Relaxed structures from a DFT study of Ni(acac)2 adsorbed on Ni/Si-terminated NiSi(010) (axes b < a < c)

They can include metastable forms and reference structures, such as a clean host or a free molecule. Learned potentials proposed many of the starting structures, and made any amorphous part.

A slab (C10H14Ni61O4Si60), relaxed in rev-vdW-DF2 with the first 48 atoms held:
149
Lattice="15.2252 0 0 -4.7476 11.3801 0 0 0 25" pbc="T T F"
Ni 6.304 1.151 6
Ni 13.917 1.151 6
Ni 0.941 2.584 6
Ni 8.554 2.584 6
Si 3.21 2.788 6
Si 10.822 2.788 6
Si -1.292 3.429 6
Si 6.32 3.429 6
Ni 2.184 4.944 6
Ni 9.797 4.944 6
Ni 4.434 6.378 6
Ni 12.046 6.378 6
Si -0.91 6.582 6
Si 6.702 6.582 6
Si 2.2 7.222 6
Si 9.813 7.222 6
Ni -1.936 8.738 6
Ni 5.677 8.738 6
Ni 0.314 10.171 6
Ni 7.926 10.171 6
Si 2.582 10.375 6
Si 10.195 10.375 6
Si -1.92 11.015 6
Si 5.693 11.015 6
Si 4.785 0.365 7.682
Si 12.397 0.365 7.682
Si 0.283 1.005 7.682
Si 7.895 1.005 7.682
Ni 2.552 1.209 7.682
Ni 10.164 1.209 7.682
Ni 4.801 2.643 7.682
Ni 12.414 2.643 7.682
Si 0.665 4.158 7.682
Si 8.277 4.158 7.682
Si 3.775 4.798 7.682
Si 11.388 4.798 7.682
Ni -1.569 5.003 7.682
Ni 6.044 5.003 7.682
Ni 0.681 6.436 7.682
Ni 8.294 6.436 7.682
Si 4.157 7.952 7.682
Si 11.77 7.952 7.682
Si -0.345 8.592 7.682
Si 7.268 8.592 7.682
Ni 1.924 8.796 7.682
Ni 9.537 8.796 7.682
Ni -3.439 10.229 7.682
Ni 4.174 10.229 7.682
Si 10.743 2.893 9.235
Si 2.47 10.441 9.238
Si 5.798 10.902 9.213
Ni 13.961 1.106 9.342
Si -1.192 3.386 9.267
Si -0.988 6.64 9.299
Si 2.24 7.143 9.28
Ni 6.237 1.193 9.384
Ni 0.991 2.547 9.39
Ni 8.494 2.617 9.37
Si 3.281 2.735 9.446
Si 6.281 3.47 9.411
Ni 2.227 4.885 9.396
Ni 9.751 4.983 9.353
Ni 4.455 6.322 9.367
Ni 11.966 6.41 9.43
Si 6.715 6.527 9.368
Si 9.767 7.27 9.401
Ni 5.698 8.653 9.372
Ni -1.998 8.765 9.381
Ni 7.98 10.109 9.358
Ni 0.23 10.201 9.37
Si 10.24 10.327 9.411
Si -1.991 11.049 9.42
Ni 10.207 1.178 10.662
Ni 12.422 2.661 10.727
Ni 4.153 10.225 10.708
Ni 1.912 8.786 10.804
Si 12.362 0.399 10.925
Si 7.946 0.915 10.902
Ni -1.593 4.99 10.861
Ni 0.645 6.463 10.888
Si 0.612 4.2 10.99
Si 11.345 4.699 11.047
Si 4.076 7.959 10.961
Si -0.345 8.57 11.001
Si 4.825 0.39 11.146
Si 0.234 1.052 11.144
Si 3.843 4.853 11.145
Ni 8.252 6.455 11.072
Si 7.246 8.669 11.124
Ni 2.558 1.174 11.193
Si 8.445 4.168 11.159
Ni 6.139 4.962 11.196
Si 11.739 7.964 11.166
Ni 9.517 8.752 11.213
Ni -3.52 10.251 11.214
Ni 4.827 2.689 11.27
Ni 8.846 2.252 12.452
Ni 2.06 5.077 12.526
Ni 12.051 6.22 12.549
Ni 5.426 8.945 12.48
Ni 0.487 10.035 12.544
Ni 6.497 0.981 12.581
Ni 13.623 1.346 12.584
Si 11.162 2.522 12.634
Ni 0.785 2.677 12.596
Si -0.873 6.513 12.635
Ni 4.305 6.501 12.637
Si 6.533 6.847 12.621
Si 2.144 7.391 12.644
Ni -1.876 8.587 12.616
Si 2.816 10.27 12.621
Ni 7.669 10.331 12.597
Si 5.516 11.268 12.595
Si 3.004 2.984 12.663
Si 6.721 3.239 12.712
Si -1.31 3.622 12.687
Si 9.824 6.904 12.749
Si 9.892 10.601 12.676
Si -1.705 10.817 12.681
Ni 9.969 4.55 12.874
O 7.086 4.181 14.231
O 7.343 6.829 14.156
C 8.764 6.756 14.433
C 8.41 4.177 14.683
C 9.174 5.336 14.741
Ni 5.979 5.652 14.924
H 8.497 2.033 14.982
H 8.79 8.743 15.261
H 10.076 5.259 15.357
C 8.753 2.967 15.506
H 2.247 3.201 15.533
O 4.758 4.405 15.483
O 5.166 7.13 15.637
C 9.073 7.723 15.562
H 3.256 9.027 15.598
H 9.821 2.948 15.759
H 10.149 7.714 15.789
C 3.663 4.684 16.106
C 4.002 7.127 16.188
H 8.157 3.003 16.435
C 2.807 3.497 16.438
C 3.245 5.977 16.442
H 8.513 7.453 16.473
C 3.48 8.491 16.536
H 3.437 2.645 16.726
H 2.28 6.093 16.933
H 2.569 8.439 17.143
H 4.254 9.066 17.062
H 2.086 3.724 17.233

A slab (C10H14Ni61O4Si60), relaxed in rev-vdW-DF2 with the first 48 atoms held:
149
Lattice="15.2252 0 0 -4.7476 11.3801 0 0 0 25" pbc="T T F"
Ni 6.304 1.151 6
Ni 13.917 1.151 6
Ni 0.941 2.584 6
Ni 8.554 2.584 6
Si 3.21 2.788 6
Si 10.822 2.788 6
Si -1.292 3.429 6
Si 6.32 3.429 6
Ni 2.184 4.944 6
Ni 9.797 4.944 6
Ni 4.434 6.378 6
Ni 12.046 6.378 6
Si -0.91 6.582 6
Si 6.702 6.582 6
Si 2.2 7.222 6
Si 9.813 7.222 6
Ni -1.936 8.738 6
Ni 5.677 8.738 6
Ni 0.314 10.171 6
Ni 7.926 10.171 6
Si 2.582 10.375 6
Si 10.195 10.375 6
Si -1.92 11.015 6
Si 5.693 11.015 6
Si 4.785 0.365 7.682
Si 12.397 0.365 7.682
Si 0.283 1.005 7.682
Si 7.895 1.005 7.682
Ni 2.552 1.209 7.682
Ni 10.164 1.209 7.682
Ni 4.801 2.643 7.682
Ni 12.414 2.643 7.682
Si 0.665 4.158 7.682
Si 8.277 4.158 7.682
Si 3.775 4.798 7.682
Si 11.388 4.798 7.682
Ni -1.569 5.003 7.682
Ni 6.044 5.003 7.682
Ni 0.681 6.436 7.682
Ni 8.294 6.436 7.682
Si 4.157 7.952 7.682
Si 11.77 7.952 7.682
Si -0.345 8.592 7.682
Si 7.268 8.592 7.682
Ni 1.924 8.796 7.682
Ni 9.537 8.796 7.682
Ni -3.439 10.229 7.682
Ni 4.174 10.229 7.682
Si 10.694 2.907 9.207
Si -1.158 3.319 9.205
Si -1.041 6.69 9.224
Si 2.312 7.112 9.215
Si 2.463 10.479 9.211
Si 5.821 10.896 9.199
Ni 13.977 1.061 9.363
Ni 6.225 1.199 9.399
Ni 1.008 2.508 9.387
Ni 8.455 2.641 9.411
Si 6.245 3.474 9.416
Ni 2.24 4.854 9.377
Ni 9.709 4.989 9.394
Ni 4.485 6.303 9.38
Ni 11.931 6.426 9.414
Si 6.764 6.513 9.43
Si 9.717 7.265 9.429
Ni 5.724 8.647 9.366
Ni -2.025 8.786 9.394
Ni 7.988 10.092 9.377
Ni 0.217 10.22 9.368
Si 10.259 10.298 9.431
Si -2.011 11.067 9.439
Si 3.288 2.712 9.456
Ni 10.199 1.182 10.634
Ni 12.407 2.649 10.624
Ni -1.564 4.972 10.653
Ni 0.661 6.452 10.677
Ni 1.934 8.784 10.666
Ni 4.168 10.232 10.656
Si 12.34 0.394 10.923
Si 7.957 0.915 10.911
Si 0.59 4.197 10.931
Si 4.077 7.981 10.922
Si -0.305 8.534 10.927
Si 11.393 4.706 10.973
Si 4.839 0.352 11.191
Si 0.244 1.081 11.195
Si 3.774 4.865 11.192
Ni 6.074 4.949 11.184
Ni 8.227 6.483 11.234
Si 11.771 7.914 11.227
Si 7.223 8.674 11.179
Ni 9.535 8.743 11.225
Ni 2.558 1.151 11.259
Ni 4.759 2.662 11.306
Si 8.413 4.179 11.278
Ni -3.518 10.232 11.265
Ni 8.871 2.235 12.502
Ni 1.884 5.196 12.531
Ni 12.327 6.066 12.516
Ni 5.344 8.983 12.539
Ni 0.592 9.893 12.533
Ni 6.533 0.875 12.6
Ni 13.564 1.434 12.556
Si 11.205 2.536 12.585
Ni 0.652 2.777 12.623
Si -1.473 3.777 12.637
Si -0.598 6.437 12.62
Ni 4.161 6.572 12.622
Si 2.019 7.538 12.623
Ni -1.75 8.475 12.596
Si 2.921 10.195 12.626
Ni 7.604 10.367 12.628
Si 5.462 11.326 12.619
Si 2.88 3.053 12.684
Si 6.636 3.134 12.682
Si 6.405 6.845 12.679
Si 9.822 10.648 12.651
Si -1.643 10.705 12.675
Ni 10.107 4.598 12.803
Si 10.04 6.945 12.819
Ni 8.139 5.891 13.74
O 6.62 4.017 14.206
O 10.213 7.795 14.338
O 9.454 4.749 14.781
H 4.709 2.27 15.05
H 6.325 1.601 15.32
C 6.222 3.732 15.431
O 7.434 6.554 15.408
C 10.759 7.493 15.497
H -3.072 9.097 15.583
C 5.622 2.385 15.661
C 10.333 4.972 15.691
H 11.309 3.084 15.754
C 10.885 6.23 16.056
C 11.318 8.698 16.186
H 10.552 9.488 16.22
C 10.762 3.746 16.449
C 6.348 4.66 16.448
C 6.892 5.98 16.398
H 5.373 2.223 16.715
H 9.874 3.189 16.784
H 11.486 6.205 16.965
H 11.673 8.477 17.199
H 11.408 3.975 17.303
H 5.966 4.344 17.419
H 6.067 7.618 17.489
C 6.813 6.823 17.649
H 7.78 7.316 17.818
H 6.527 6.244 18.535

A slab (C10H14Ni61O4Si60, net moment 1.2 μB), relaxed in rev-vdW-DF2 with the first 48 atoms held:
149
Lattice="15.2252 0 0 -4.7476 11.3801 0 0 0 25" pbc="T T F"
Ni 6.304 1.151 6
Ni 13.917 1.151 6
Ni 0.941 2.584 6
Ni 8.554 2.584 6
Si 3.21 2.788 6
Si 10.822 2.788 6
Si -1.292 3.429 6
Si 6.32 3.429 6
Ni 2.184 4.944 6
Ni 9.797 4.944 6
Ni 4.434 6.378 6
Ni 12.046 6.378 6
Si -0.91 6.582 6
Si 6.702 6.582 6
Si 2.2 7.222 6
Si 9.813 7.222 6
Ni -1.936 8.738 6
Ni 5.677 8.738 6
Ni 0.314 10.171 6
Ni 7.926 10.171 6
Si 2.582 10.375 6
Si 10.195 10.375 6
Si -1.92 11.015 6
Si 5.693 11.015 6
Si 4.785 0.365 7.682
Si 12.397 0.365 7.682
Si 0.283 1.005 7.682
Si 7.895 1.005 7.682
Ni 2.552 1.209 7.682
Ni 10.164 1.209 7.682
Ni 4.801 2.643 7.682
Ni 12.414 2.643 7.682
Si 0.665 4.158 7.682
Si 8.277 4.158 7.682
Si 3.775 4.798 7.682
Si 11.388 4.798 7.682
Ni -1.569 5.003 7.682
Ni 6.044 5.003 7.682
Ni 0.681 6.436 7.682
Ni 8.294 6.436 7.682
Si 4.157 7.952 7.682
Si 11.77 7.952 7.682
Si -0.345 8.592 7.682
Si 7.268 8.592 7.682
Ni 1.924 8.796 7.682
Ni 9.537 8.796 7.682
Ni -3.439 10.229 7.682
Ni 4.174 10.229 7.682
Ni 6.275 1.167 9.346
Si 10.783 2.829 9.309
Si -1.268 3.41 9.332
Ni 9.775 4.953 9.349
Si -0.948 6.598 9.332
Si 2.212 7.194 9.325
Si 2.536 10.399 9.307
Si 5.718 10.97 9.307
Ni 13.936 1.128 9.397
Ni 0.952 2.574 9.362
Ni 8.523 2.593 9.354
Si 3.217 2.78 9.362
Si 6.312 3.459 9.396
Ni 2.194 4.923 9.358
Ni 4.435 6.351 9.374
Ni 12.014 6.38 9.398
Si 6.686 6.549 9.35
Si 9.823 7.233 9.352
Ni -1.955 8.741 9.354
Ni 5.682 8.697 9.384
Ni 7.942 10.148 9.368
Ni 0.285 10.171 9.358
Si 10.214 10.371 9.363
Si -1.936 11.015 9.364
Ni 10.146 1.199 10.913
Ni 12.394 2.66 10.938
Ni 4.142 10.243 10.924
Si 12.323 0.393 10.983
Si 7.886 0.974 10.997
Si 0.649 4.19 11.021
Ni -1.587 4.991 10.987
Ni 8.289 6.432 10.993
Ni 0.663 6.45 10.962
Si 4.102 7.966 11.004
Si -0.34 8.578 11.033
Ni 1.922 8.787 10.957
Si 4.82 0.367 11.065
Si 0.334 1.008 11.077
Ni 2.592 1.193 11.063
Ni 4.789 2.648 11.058
Si 8.326 4.157 11.09
Si 3.811 4.807 11.077
Si 11.35 4.776 11.081
Si 11.807 7.991 11.081
Si 7.306 8.54 11.062
Ni 9.577 8.795 11.062
Ni -3.446 10.253 11.095
Ni 6.104 4.988 11.175
Ni 13.836 1.155 12.476
Ni 5.603 8.763 12.475
Ni 7.797 10.197 12.517
Ni 6.34 1.051 12.612
Ni 8.573 2.467 12.558
Ni 0.896 2.61 12.569
Si 10.831 2.757 12.621
Si -1.254 3.421 12.637
Ni 2.142 4.976 12.561
Ni 4.394 6.418 12.578
Ni 12.034 6.351 12.585
Si 9.854 7.104 12.591
Ni -1.89 8.657 12.638
Ni 0.377 10.098 12.58
Si -1.748 10.923 12.639
Si 3.138 2.897 12.68
Si 6.405 3.29 12.675
Si -0.9 6.587 12.654
Si 2.237 7.251 12.671
Si 2.644 10.385 12.68
Si 10.044 10.449 12.68
Si 5.652 11.048 12.655
Ni 9.784 4.821 12.75
Si 6.681 6.697 12.779
O 8.944 7.679 13.981
C 7.959 6.657 14.344
O 10.659 9.937 14.301
C 8.678 5.326 14.472
H 7.977 4.489 14.589
Ni 10.828 7.815 14.693
H -0.2 1.266 14.769
C 9.824 5.19 15.339
O -2.598 8.19 15.333
C -4.164 10.727 15.323
H 6.794 8.089 15.485
C 14.986 0.551 15.615
H 9.439 3.067 15.636
O 10.675 6.106 15.606
C 7.275 7.109 15.626
H 13.927 0.266 15.725
H -0.17 9.724 15.686
H 6.5 6.381 15.913
C -2.221 9.25 15.911
H 11.111 3.602 16.021
C -3.041 10.421 16.048
C 10.048 3.878 16.054
H 8.008 7.184 16.446
H 0.108 1.059 16.523
C -0.826 9.278 16.458
H -0.472 8.259 16.655
H -2.735 11.151 16.798
H 9.772 4.02 17.113
H -0.748 9.901 17.358

A slab (C10H14Ni61O4Si60, net moment 0.5 μB), relaxed in rev-vdW-DF2 with the first 48 atoms held:
149
Lattice="15.2252 0 0 -4.7476 11.3801 0 0 0 25" pbc="T T F"
Ni 6.304 1.151 6
Ni 13.917 1.151 6
Ni 0.941 2.584 6
Ni 8.554 2.584 6
Si 3.21 2.788 6
Si 10.822 2.788 6
Si -1.292 3.429 6
Si 6.32 3.429 6
Ni 2.184 4.944 6
Ni 9.797 4.944 6
Ni 4.434 6.378 6
Ni 12.046 6.378 6
Si -0.91 6.582 6
Si 6.702 6.582 6
Si 2.2 7.222 6
Si 9.813 7.222 6
Ni -1.936 8.738 6
Ni 5.677 8.738 6
Ni 0.314 10.171 6
Ni 7.926 10.171 6
Si 2.582 10.375 6
Si 10.195 10.375 6
Si -1.92 11.015 6
Si 5.693 11.015 6
Si 4.785 0.365 7.682
Si 12.397 0.365 7.682
Si 0.283 1.005 7.682
Si 7.895 1.005 7.682
Ni 2.552 1.209 7.682
Ni 10.164 1.209 7.682
Ni 4.801 2.643 7.682
Ni 12.414 2.643 7.682
Si 0.665 4.158 7.682
Si 8.277 4.158 7.682
Si 3.775 4.798 7.682
Si 11.388 4.798 7.682
Ni -1.569 5.003 7.682
Ni 6.044 5.003 7.682
Ni 0.681 6.436 7.682
Ni 8.294 6.436 7.682
Si 4.157 7.952 7.682
Si 11.77 7.952 7.682
Si -0.345 8.592 7.682
Si 7.268 8.592 7.682
Ni 1.924 8.796 7.682
Ni 9.537 8.796 7.682
Ni -3.439 10.229 7.682
Ni 4.174 10.229 7.682
Si -1.027 6.652 9.231
Si 2.311 7.105 9.208
Si 2.5 10.484 9.23
Si 10.739 2.851 9.293
Si -1.245 3.344 9.273
Ni 5.723 8.69 9.344
Si 5.796 10.969 9.263
Ni 13.963 1.088 9.399
Ni 6.255 1.191 9.355
Ni 0.966 2.527 9.365
Ni 8.469 2.619 9.43
Si 3.225 2.733 9.369
Si 6.27 3.478 9.405
Ni 2.207 4.856 9.371
Ni 9.731 4.973 9.384
Ni 4.49 6.313 9.361
Ni 11.96 6.41 9.372
Si 6.749 6.53 9.414
Si 9.739 7.258 9.423
Ni -2.006 8.781 9.385
Ni 7.979 10.131 9.392
Ni 0.251 10.206 9.37
Si -1.961 11.057 9.41
Si 10.27 10.32 9.45
Ni 1.968 8.764 10.647
Ni 0.66 6.428 10.689
Ni 4.181 10.25 10.719
Ni 10.139 1.197 10.848
Ni -1.577 4.989 10.784
Ni 12.379 2.67 10.871
Si 4.119 7.989 10.923
Si -0.29 8.499 10.897
Si 12.34 0.408 10.984
Si 7.854 0.907 11.043
Si 0.586 4.16 10.963
Si 11.391 4.773 10.995
Ni 4.755 2.662 11.079
Si 3.743 4.878 11.132
Si 7.221 8.639 11.149
Si 4.952 0.371 11.165
Si 0.353 1.073 11.155
Ni 2.648 1.17 11.193
Si 8.242 4.167 11.173
Ni 6.018 4.956 11.22
Ni 8.21 6.455 11.221
Si 11.817 7.977 11.154
Ni 9.546 8.759 11.203
Ni -3.411 10.279 11.279
Ni 13.78 1.296 12.521
Ni 8.569 2.419 12.55
Ni 1.914 5.17 12.487
Ni 12.237 6.227 12.539
Ni 0.619 9.824 12.454
Si 10.876 2.707 12.634
Si 3.033 3.061 12.635
Si -1.361 3.613 12.638
Ni 9.865 4.781 12.613
Si -0.654 6.461 12.617
Ni 4.163 6.547 12.599
Si 2.011 7.493 12.593
Ni -1.73 8.553 12.582
Ni 5.376 8.944 12.581
Si 2.931 10.114 12.636
Ni 7.764 10.271 12.595
Ni 0.805 2.718 12.661
Si 6.387 6.813 12.673
Si 10.039 7.008 12.675
Si 9.983 10.583 12.656
Si -1.515 10.815 12.713
Si 5.671 11.224 12.688
Si 6.335 3.107 12.754
Ni 6.48 0.756 12.866
O 3.563 0.383 14.217
O 3.847 3.066 14.155
C 5.265 2.962 14.431
C 4.871 0.385 14.699
C 5.647 1.533 14.745
Ni 2.393 1.889 14.871
H 0.223 9.62 14.976
H 5.33 4.946 15.264
O 1.138 0.63 15.4
H 6.547 1.446 15.364
C 0.464 10.551 15.514
H 9.096 10.822 15.5
O 1.57 3.378 15.606
C 5.59 3.92 15.563
H -0.364 5.266 15.62
H 6.665 3.887 15.797
H 1.526 10.537 15.787
C 0.061 0.912 16.051
C 0.412 3.362 16.167
C -0.34 2.205 16.412
H -0.15 10.571 16.432
C 9.676 11.111 16.395
H 5.018 3.659 16.47
C -0.117 4.717 16.545
H 10.304 10.253 16.67
H 13.931 2.315 16.925
H 0.662 5.292 17.065
H -1.017 4.65 17.169
H 8.972 11.341 17.204

A slab (C10H14Ni61O4Si60), relaxed in rev-vdW-DF2 with the first 48 atoms held:
149
Lattice="15.2252 0 0 -4.7476 11.3801 0 0 0 25" pbc="T T F"
Ni 6.304 1.151 6
Ni 13.917 1.151 6
Ni 0.941 2.584 6
Ni 8.554 2.584 6
Si 3.21 2.788 6
Si 10.822 2.788 6
Si -1.292 3.429 6
Si 6.32 3.429 6
Ni 2.184 4.944 6
Ni 9.797 4.944 6
Ni 4.434 6.378 6
Ni 12.046 6.378 6
Si -0.91 6.582 6
Si 6.702 6.582 6
Si 2.2 7.222 6
Si 9.813 7.222 6
Ni -1.936 8.738 6
Ni 5.677 8.738 6
Ni 0.314 10.171 6
Ni 7.926 10.171 6
Si 2.582 10.375 6
Si 10.195 10.375 6
Si -1.92 11.015 6
Si 5.693 11.015 6
Si 4.785 0.365 7.682
Si 12.397 0.365 7.682
Si 0.283 1.005 7.682
Si 7.895 1.005 7.682
Ni 2.552 1.209 7.682
Ni 10.164 1.209 7.682
Ni 4.801 2.643 7.682
Ni 12.414 2.643 7.682
Si 0.665 4.158 7.682
Si 8.277 4.158 7.682
Si 3.775 4.798 7.682
Si 11.388 4.798 7.682
Ni -1.569 5.003 7.682
Ni 6.044 5.003 7.682
Ni 0.681 6.436 7.682
Ni 8.294 6.436 7.682
Si 4.157 7.952 7.682
Si 11.77 7.952 7.682
Si -0.345 8.592 7.682
Si 7.268 8.592 7.682
Ni 1.924 8.796 7.682
Ni 9.537 8.796 7.682
Ni -3.439 10.229 7.682
Ni 4.174 10.229 7.682
Si 3.123 2.883 9.233
Si 6.417 3.331 9.243
Si 6.596 6.67 9.237
Si 9.917 7.115 9.217
Si 10.058 10.487 9.215
Si -1.803 10.922 9.217
Ni 6.349 1.061 9.406
Ni 13.836 1.216 9.376
Ni 8.608 2.524 9.37
Ni 0.866 2.629 9.356
Si 10.889 2.725 9.426
Ni 9.854 4.86 9.375
Ni 2.128 4.981 9.368
Ni 12.096 6.304 9.39
Ni 4.353 6.419 9.42
Si -0.873 6.518 9.409
Si 2.154 7.264 9.412
Ni -1.898 8.665 9.358
Ni 5.607 8.776 9.37
Ni 0.363 10.11 9.374
Ni 7.817 10.214 9.414
Si 2.636 10.305 9.422
Si 5.619 11.053 9.407
Si -1.361 3.508 9.458
Ni -3.47 10.267 10.647
Ni 2.566 1.2 10.686
Ni 4.792 2.623 10.741
Ni 8.283 6.44 10.695
Ni 9.53 8.772 10.673
Ni 6.062 4.98 10.757
Si 0.317 0.958 10.923
Si 3.82 4.712 10.947
Si 11.688 8.004 10.911
Si 4.688 0.325 11.013
Si 8.234 4.182 10.953
Si 7.258 8.498 10.991
Ni 0.658 6.463 11.131
Si 12.474 0.368 11.197
Si 7.91 1.081 11.162
Ni 10.204 1.165 11.189
Ni 12.382 2.671 11.243
Si 0.725 4.148 11.152
Si 11.408 4.889 11.194
Si 4.3 7.982 11.201
Si -0.382 8.663 11.15
Ni 1.92 8.739 11.179
Ni 4.156 10.279 11.216
Ni -1.504 4.98 11.324
Ni 6.054 1.327 12.529
Ni 1.203 2.302 12.54
Ni 9.536 5.204 12.541
Ni 4.588 6.158 12.524
Ni -2.298 9.01 12.496
Ni 8.201 9.907 12.501
Ni 14.135 0.9 12.631
Ni 8.332 2.734 12.629
Si 10.534 3.057 12.64
Ni 2.38 4.638 12.596
Si 6.989 6.33 12.607
Ni 11.872 6.59 12.607
Si 9.716 7.529 12.62
Si 10.513 10.21 12.613
Si 2.24 10.596 12.578
Si -2.111 11.32 12.614
Si 3.52 2.611 12.668
Si -0.992 3.147 12.709
Si 6.207 3.65 12.655
Si 5.987 10.739 12.704
Si -1.071 6.927 12.768
Si 2.268 6.904 12.818
Ni 5.963 8.442 12.822
Ni 0.003 10.239 12.798
Ni 3.456 8.806 13.28
O 1.393 6.838 14.258
O 5.651 11.376 14.256
C 0.07 7.367 14.364
C 0.094 8.889 14.549
O 5.137 8.515 14.647
O 2.465 9.374 14.892
H -0.851 9.223 14.994
C 1.202 9.617 15.075
H 12.647 1.134 15.169
C 6.262 11.192 15.433
H -0.577 5.613 15.468
C -0.566 6.707 15.594
H 6.324 0.252 15.748
H -1.6 7.054 15.736
H 11.201 1.9 15.839
C 5.37 8.882 15.84
C 11.813 0.984 15.881
C 0.93 10.78 16.005
H -0.121 11.094 15.983
C 6.091 10.066 16.196
H 0.021 6.951 16.495
H 5.314 6.973 16.798
H 3.773 7.843 16.763
H 12.222 0.851 16.889
C 4.857 7.968 16.915
H 1.183 10.465 17.032
H 6.482 10.106 17.213
H 5.049 8.348 17.925
